{"compound": "SiGeS4", "space_group": "I-4", "system": "1 + 1 superlattice", "method": "DFT-PBEsol", "elastic Debye temperature [K]": 283.1}
{"compound": "tin antimonide (SnSb)", "space_group": "Pmma, no. 51", "system": "superlattice period 3 + 3", "method": "DFT (LDA)", "remark": "doubtful", "density of states within about 0.4 eV of the Fermi level [states/eV per atom]": 0.449}
{"compound": "CuF2", "space_group": "P42/mnm", "method": "PBEsol+DMFT", "largest lasting moment of a d shell in the paramagnet [μB]": 0.968, "largest instantaneous moment of a d shell [μB]": 0.986}
{"compound": "Ge1 S1 Se1", "space_group": "P-4m2, no. 115", "system": "superlattice period 2 + 2", "method": "r2SCAN+D3(BJ)", "electron effective mass [electron masses]": 0.19}
{"compound": "iron cobalt gallium germanide (FeCoGaGe)", "space_group": "P4/nmm, no. 129", "system": "superlattice period 1 + 1", "method": "WC", "density of states within about 0.4 eV of the Fermi level [states/eV per atom]": 0.590}
{"compound": "intermetallic MnRhCoAl", "space_group": "F-43m, no. 216", "method": "hybrid DFT (HSE06)", "density of states within about 0.4 eV of the Fermi level [states/eV per atom]": 0.404, "spin polarisation near the Fermi level [%]": -47.72, "largest spin moment on one atom [μB]": 3.852}
{"compound": "CuAu-ordered AlGaN2", "space_group": "P-4m2", "system": "1 + 1 superlattice", "method": "LAK", "volume [Å³ per atom]": 11.1}
{"compound": "cobalt vanadium selenide (CoVSe3)", "space_group": "P21/m, no. 11", "method": "DFT-PBEsol", "formation energy [eV per atom]": -0.58}
{"compound": "molybdenum tungsten boride (MoWB)", "space_group": "P4/mbm, no. 127", "system": "superlattice period 1 + 1", "method": "DFT-PBEsol", "bulk modulus [GPa]": 329}
{"compound": "C1 Hf1 Nb1 Se1", "space_group": "P-6m2, no. 187", "method": "DFT (r2SCAN)", "formation energy [eV per atom]": -1.09}
{"compound": "LaRuIrAsSi", "space_group": "P4mm", "system": "1 + 1 superlattice", "method": "vdW-DF3-opt1", "density of states within about 0.4 eV of the Fermi level [states/eV per atom]": 0.495}
{"compound": "niobium cobalt iridium silicide (Nb2CoIrSi2)", "space_group": "P-4m2, no. 115", "system": "superlattice period 1 + 1", "method": "DFT-PBEsol", "volume [Å³ per atom]": 15.7}